rhombohedral WS2, (0001) biaxial strain, ε = -3.6% by MS2 => conduction-band effective mass 0.43 mₑ
WP (P-6m2) by GGA-PBE => density of electronic states g(E) within roughly 0.2 eV on either side of the Fermi level 0.403 states/eV per atom, avg. Fermi velocity vF 6.540 10⁵ m/s
CuGaSTe (R3m) by PET-MAD-S 1.6+D3(BJ) (machine-learned potential) => elastic stiffness constant C44 20.46 GPa
TiReTe4 (P-6m2), at 4 GPa by DFT-LDA => volume 23 Å3/atom
Al4PAs2Sb (R3m), ε_[0001] = -0.5%, uniaxial by GGA-PBEsol => E_strain 0.235 meV per atom, tension-positive uniaxial stress -0.601 GPa
Hf2CoNi2Si4 (Imm2), pressure: 12 GPa by r²SCAN => density of electronic states g(E) within roughly 0.2 eV on either side of the Fermi level 0.404 states/eV per atom
InAl3N4 (P3m1), at 8 GPa by DFT-LDA => mh* (harmonic average over directions) 0.760 mₑ
Ge9Si (I-4m2), +2.25% shear strain between [100] and [001] by PET-OMAD-S (machine-learned potential) => lowest optical-branch frequency at the BZ center (negative for an imaginary mode) 59.82 cm-1